Calculated properties

ordered TiSe1.2Te0.8 (space group P-3m1, no. 164) by r2SCAN+rVV10 -> density 5.586 g/cc, mean nearest-neighbor separation 2.621 Å, lattice parameter along the a axis 3.631 Å, cell parameter along the c axis 31.85 Å, ⟨d_NN⟩ (Ti site, 6-fold coordination) 2.638 Å
AuGa2PSe2 (space group I-4m2) by r²SCAN -> density 6.302 g/cc, mean nearest-neighbor separation 2.434 Å, lattice parameter along the a axis 3.926 Å, cell parameter along the c axis 17.96 Å, ⟨d_NN⟩ (Au site, 4-fold coordination) 2.599 Å
RbBrI6 (space group R-3m, no. 166) by GGA-PBEsol -> density 4.190 g/cc, mean nearest-neighbor separation 2.922 Å, lattice parameter along the a axis 11.75 Å, cell parameter along the c axis 9.218 Å, ⟨d_NN⟩ (Rb site, 6-fold coordination) 3.576 Å
Cu6SnTeS8 (space group F-43m, no. 216) by r²SCAN -> density 4.744 g/cc, mean nearest-neighbor separation 2.351 Å, lattice parameter along the a axis 10.74 Å, ⟨d_NN⟩ (Te site, 4-fold coordination) 2.582 Å
LaCoSiP (space group P4/nmm, no. 129) by r²SCAN -> density 5.622 g/cc, mean nearest-neighbor separation 2.442 Å, lattice parameter along the a axis 4.123 Å, cell parameter along the c axis 8.928 Å, ⟨d_NN⟩ (Co site, 4-fold coordination) 2.280 Å
Sn4SeS5Te2 (space group P1, no. 1) by r2SCAN+D3(BJ) -> density 5.156 g/cc, mean nearest-neighbor separation 2.646 Å, lattice parameter along the a axis 7.298 Å, b 7.331 Å, cell parameter along the c axis 7.578 Å, ⟨d_NN⟩ (Sn site, 6-fold coordination) 2.686 Å
Nb4W2Mo3 (space group P-3m1) by r²SCAN -> density 11.38 g/cc, mean nearest-neighbor separation 2.742 Å, lattice parameter along the a axis 4.543 Å, cell parameter along the c axis 8.389 Å, ⟨d_NN⟩ (Nb site, 14-fold coordination) 2.973 Å
Ti3Te4 (space group R-3m) by r2SCAN+rVV10 -> density 6.011 g/cc, mean nearest-neighbor separation 2.717 Å, lattice parameter along the a axis 3.711 Å, cell parameter along the c axis 45.43 Å, ⟨d_NN⟩ (Ti site, 6-fold coordination) 2.818 Å